## CoCaAsF [P4/nmm, #129]
r²SCAN results
remark: the magnetic order is undecided
maximum local magnetic moment: 0.54 μ_B
saturation magnetisation μ_0M_s: 0.09 T
absolute value of the spin polarization at EF: 35 %
energy gain of the FM state over the most stable alternative spin configuration: 0.0 meV per magnetic atom

## GaMgSbSe [Pmn21, #31]
GGA-PBE results
ρ_calc: 4.25 g/cm³
ΔE vs. competing phases: 87 meV per atom
E_coh: 2.99 eV per atom

## CdZnC2O6 [R-3, #148]
r²SCAN results
ρ_calc: 4.77 g/cm³
E_coh: 5.02 eV per atom

## WTe2I [Pmmn, #59]
r2SCAN+rVV10 results
charge-current spin polarization Pj (majority spin positive): 0.0 %
vF (rms): 6.59 10⁵ m/s
lowest intraband plasma frequency over all polarization directions: 0.59 eV
product of bulk resistivity and electron mean free path: 29.7 10⁻¹⁶ Ω m²
resistivity times electron mean free path along the axis where the product is smallest: 16.5 10⁻¹⁶ Ω m²
ρλ along the worst axis: 278.3 10⁻¹⁶ Ω m²

## K2CeF6 [P-62m]
r2SCAN+rVV10 results
computed band gap: 2.7 eV

## CaPt2Al2 [I4/mmm]
r²SCAN results
magnetic moment per atom: 0.0 μ_B/atom

## SrVO2N [P4mm]
HSE06, on the structure from r2SCAN results
optical dielectric constant ε∞ calculated with HSE06: 5.18

## CuGaGeS4 [I-4]
r²SCAN results
clamped-ion permittivity ε∞ computed with the r2SCAN functional: 6.73

## HfOsSi [P-62m]
r2SCAN with spin-orbit coupling results
r2SCAN average energy separation of spin-split bands at the Fermi level: 80 meV

## HfH (hafnium monohydride) [P42/mmc, #131]
GGA-PBEsol results
V/N: 12 Å³ per atom

## Hg2SrNa [Fm-3m, #225]
GGA-PBEsol results
V/N: 27 Å³ per atom

## SnZnRb2S4 [I-4, #82]
r²SCAN results
bulk modulus K: 29 GPa

## Ba3H4S5 [P-3m1, #164]
HSE06+D3 results
computed band gap: 3.8 eV

## Hg3Zr [Pm-3m, #221]
linear response in PBEsol results
λ: 0.54

## MnPb4Se5 [R-3m, #166]
r2SCAN+rVV10 results
E_form: -0.7 eV per atom

## CeLiNS [P4/nmm, #129]
r²SCAN results
clamped-ion permittivity ε∞ computed with the r2SCAN functional: 8.38

## MgK6O4 [P63mc, #186]
derived from HSE06 and from r2SCAN's bands fitted to HSE06's (with spin-orbit coupling) results
computed electronic band gap Eg with SOC included: 3.15 eV

## AlSiS4 [C2/m, #12]
r²SCAN results
magnetic moment per atom: 0.0 μ_B/atom

## Li2Si6O13 [Ccc2, #37]
r2SCAN+rVV10 results
E_form: -3.0 eV per atom

## Pb2CaSrS4 [P4/nmm, #129]
r²SCAN results
me*: 0.31 m_0

## K2SrBe2F8 [R-3m]
r²SCAN results
electronic contribution to the dielectric constant: 2.04

## I-copper tungsten selenide
a calculation of effective masses (r2SCAN on HSE06+D3's structure, without spin-orbit coupling) results
effective hole mass mh* along the direction of smallest mass: 0.84 m_0
maximum eigenvalue of the hole effective-mass tensor: 1.13 m_0
energy separation between the highest and second-highest valence bands at the VBM k-point: 0.10 eV
minimum CB to CB+1 separation ΔE_min around the CBM: 0.00 eV
closest approach in energy of the top valence band to the next lower band around the VBM: 0.01 eV

## CuYSi [I41md, #109]
r²SCAN results
computed band gap: 0.0 eV

## Re3H [P6322, #182]
r²SCAN results
r2SCAN plasma frequency: 5.53 eV
ρ(300 K) for 8 nm × 8 nm wire from r2SCAN: 20.5 micro-ohm cm
phonon-limited resistivity at 77 K from the Ziman formula (r2SCAN): 2.96 micro-ohm cm
temperature coefficient of the phonon-limited resistivity at 300 K in r2SCAN: 0.37 % per K
Drude mean free time of electrons at 300 K from the r2SCAN functional: 7.9 fs
ρ_max/ρ_min over crystal directions: 1.48

## Mo3Zn2O8 [P63mc, #186]
HSE results
computed band gap: 2.9 eV
experiment: band gap 1.9 eV

## MgCa3Si2 [P21/m, #11]
r2SCAN+rVV10 results
magnetic moment per atom: 0.0 μ_B/atom

## InMg2 [P-62m, #189]
r2SCAN, from the Fermi surface results
mean free-carrier plasma frequency ωpl: 6.11 eV

## AuSr2H2I [P4mm, #99]
r²SCAN results
computed minimum direct band gap: 3.04 eV

## Ti2Nd3N5Cl2 [I4/mmm, #139]
a learned potential, on a structure that the potential relaxed and DFT didn't results
MLIP-relaxed volume (no DFT relaxation): 15.06 Å³ per atom
MLIP formation energy (MLIP-relaxed structure, no DFT relaxation): -1.883 eV per atom
energy relative to competing phases from a machine-learning potential, on a geometry optimized with the potential but not with DFT: -33 meV per atom

## CdHg2 [I4/mmm, #139]
rev-vdW-DF2 results
V/N: 24 Å³ per atom

## Sr2PtAs [Fm-3m]
r²SCAN results
V/N: 26 Å³ per atom

## MnZrNaH6 [P4/nmm, #129]
r²SCAN results
E_form: -0.4 eV per atom